Computed values

amorphous InGaZnO<sub>4</sub> cooled from the melt at 3 K/ps, O atom (bonded to 2 In and 1 Zn; 3.73 Å from the defect) at interstitial H (charge -1; as a hydroxyl; nearest metals Ga at 2.4 Å, In at 2.5 Å, Zn at 2.6 Å, In at 2.6 Å and Ga at 3.5 Å) | HSE06 on r2SCAN geometries (remark: such values missed their lab check; a learned potential made the glass; metals trap two of the electrons, and in HSE06 such forms are almost never as stable as charge +1; includes a lasting rearrangement of the glass) | ¹⁷O quadrupole coupling constant (C_Q): 5.14 MHz